HSE06 gives an InPt3Rh(001) slab (Cmcm) (3.9-Å-thick slab) an E_vac − E_F of 5.01 eV.
HSEsol predicts that a film with its surfaces parallel to the (100) planes of Al2Ag4La (about 10 Å thick, orientation given in the ordered crystal's axes, with lithium in place of the outermost silver) has an E_vac − E_F of 2.85 eV.
HSE06 gives a Ni2Ti3(110) slab (P4/mmm) (8.4-Å-thick slab) an E_vac − E_F of 3.97 eV.
HSE12s predicts that a Ga2Pt2ScCa(11-20) slab (P-3m1) (6.6-Å-thick slab) has an E_vac − E_F of 3.65 eV.
optB88-vdW gives the (0001) surface of RhZn2Ga (P63/mmc) (11.9 Å film) (remark: doubtful) an E_vac − E_F of 4.45 eV.
vdW-DF2 predicts that a sheet of GeTiTe3 (remark: doubtful) has an E_vac − E_F of 4.97 eV.
r2SCAN+rVV10 gives a GaNi2Sc(110) slab (Fm-3m) (6.3-Å-thick slab) an E_vac − E_F of 4.12 eV.
HSE06 predicts that a GaIn2Te2Se(100) slab (I4mm) (6.3-Å-thick slab) has an E_vac − E_F of 4.54 eV.
GGA-PBEsol gives an Al5NiPdSr(100) slab (Imm2) (10.1-Å-thick slab) an E_vac − E_F of 4.01 eV.
vdW-DF2 gives a WNb4Ge3(101) slab (I4/mcm) (11.4-Å-thick slab) an E_vac − E_F of 4.44 eV.
HISS gives the (11-20) surface of Au2GeSb (R-3m) (5.9 Å film) an E_vac − E_F of 4.85 eV.
WC gives the (110) surface of Ta2WMn (P4/mmm) (11.0 Å film) an E_vac − E_F of 4.76 eV.